I4/mcm W5Si3(100) on F-43m SiC(100) / r²SCAN+rVV10 / closest atomic contact across the interface 1.83 angstrom / interface dipole Δ -1.33 eV
P6/mmm YCo5(10-10) on I-42m Ag2BaGeS4(110) / r²SCAN+rVV10 with HSE06 band edges (remark: this method failed a lab check: a barrier's change between two metals on one substrate) / barrier height Φ$_{Bn}$ 0.20 eV / barrier height Φ$_{Bp}$ 1.43 eV